DFT results

Tl6SnI10 (P-31m) / HSE06, on r2SCAN+rVV10's cells / volume deformation potential aV of the HSE06 bandgap 5.14 eV / pressure coefficient of the HSE06 band gap -264.6 meV per GPa